Calculated properties

## Nb2CuSi2 (#71)
r²SCAN+rVV10 results
shear modulus G: 114 GPa
E: 288 GPa

## Pd6SnSb (#123)
r2SCAN meta-GGA results
heat of formation: -0.4 eV per atom

## Hf4CoGa (#125)
r2SCAN meta-GGA results
volume: 19 A^3/atom

## Li2Cu2Si (#166)
r2SCAN meta-GGA results
volume: 12 A^3/atom

## Ba2MgCoCr2F14 (#15)
r²SCAN+U results
volume: 13 A^3/atom

## Nd2Rh4Sn3 (#64)
r²SCAN, with independent particles results
optical constant k of the film at 365 nm: 2.40
n (film, λ = 365 nm): 2.41

## Pb2Mn2CrO9 (P-1), (011) surface
r²SCAN+U results
specific surface energy: 0.7 J/m2

## AgCd2InS4 (#31)
r2SCAN meta-GGA results
calculated density: 4.77 g/cc
decomposition energy (negative if stable): 1 meV per atom
cohesion energy: 3.10 eV per atom